Simulation summary

Calculations on NiPtFeMn (P4mm) with WC (remark: not the ground state) yield a D(E) averaged from about 0.2 eV below to about 0.2 eV above E_F of 1.266 states/eV per atom, a ⟨v_F⟩ of 2.216 10⁵ m/s, a DOS spin polarization near E_F of -74.17 % and a maximum atom-resolved spin moment of 3.793 Bohr magnetons.

With AM05, we obtain for Ta2Se3 (P2_1/m) (-1.5% biaxial strain in the (100) plane) a D(E) averaged from about 0.2 eV below to about 0.2 eV above E_F of 0.389 states/eV per atom.

Calculations on InB4NP4 (R3m) with hybrid DFT (HSE06) yield a D(E) averaged from about 0.2 eV below to about 0.2 eV above E_F of 0.113 states/eV per atom.

Calculations on Pd8Al (C2/m) (on the lattice of Au8Al) with BLYP (remark: doubtful) yield a D(E) averaged from about 0.2 eV below to about 0.2 eV above E_F of 1.268 states/eV per atom.

With DFT (LDA), we obtain for Sc2AsTe (R-3m) (+1% uniaxial strain along [11-20]) a D(E) averaged from about 0.2 eV below to about 0.2 eV above E_F of 0.452 states/eV per atom, a ⟨v_F⟩ of 4.816 10⁵ m/s, a ΔE vs. the undeformed cell of 0.806 meV per atom and an applied uniaxial stress (σ > 0 for tension) of 1.129 GPa.

Calculations on AlHf2 (Cmcm) with DFT-PBEsol yield a D(E) averaged from about 0.2 eV below to about 0.2 eV above E_F of 0.789 states/eV per atom, a VRH shear modulus G of 59.18 GPa, an E_Hill of 151.2 GPa, a Poisson's ratio (Voigt–Reuss–Hill average) of 0.278, a speed of sound (longitudinal, polycrystalline) of 4.195 km s⁻¹ and a S-wave velocity of the polycrystalline material of 2.328 km s⁻¹.

With SOGGA11, we obtain for CuGe2SSe2 (Imm2) a D(E) averaged from about 0.2 eV below to about 0.2 eV above E_F of 0.325 states/eV per atom.

With TM, we obtain for Ga5Ir2Ba (Immm) a D(E) averaged from about 0.2 eV below to about 0.2 eV above E_F of 0.427 states/eV per atom.

Calculations on BiSn3Cu4Ba2 (P-4m2) with DFT (r2SCAN) yield a D(E) averaged from about 0.2 eV below to about 0.2 eV above E_F of 0.448 states/eV per atom.

Calculations on Ag3Ir2Sc3 (P-62m) with MS-B86bl yield a D(E) averaged from about 0.2 eV below to about 0.2 eV above E_F of 0.443 states/eV per atom.

Calculations on ZrHfB4 (P6/mmm) (-3% biaxial strain in the (10-10) plane) with DFT-PBEsol yield a D(E) averaged from about 0.2 eV below to about 0.2 eV above E_F of 0.097 states/eV per atom, a ΔE vs. the undeformed cell of 38.23 meV per atom and a mean in-plane stress σ_∥ (positive = tensile) of -21.54 GPa.

With rSCAN, we obtain for YCaB2O6 (R-3) (remark: doubtful: the average over energy may be far from the value at the Fermi level itself, and can even change the other way) a D(E) averaged from about 0.2 eV below to about 0.2 eV above E_F of 0.711 states/eV per atom.

With r2SCAN+rVV10, we obtain for PbWS2Se2 (P3m1) (on the lattice of WSnS2Se2) a D(E) averaged from about 0.2 eV below to about 0.2 eV above E_F of 0.302 states/eV per atom.

With vdW-DF, we obtain for InGa2B2Bi5 (R3m) a D(E) averaged from about 0.2 eV below to about 0.2 eV above E_F of 0.183 states/eV per atom.

Calculations on PtV3 (Pm-3m) with DFT-PBEsol yield a D(E) averaged from about 0.2 eV below to about 0.2 eV above E_F of 1.539 states/eV per atom and a ⟨v_F⟩ of 2.776 10⁵ m/s.

Calculations on In2Ir3Sc2 (R3m) with optB88-vdW yield a D(E) averaged from about 0.2 eV below to about 0.2 eV above E_F of 0.628 states/eV per atom.